{"formula": "AgCdVO4", "sg": "Pnma", "case": "Cu substituting for Ag, 1 in 4", "xc": "WC", "theoretical widest gap near the Fermi level [eV]": 0.917, "theoretical gap between filled and empty levels [eV]": 0.917}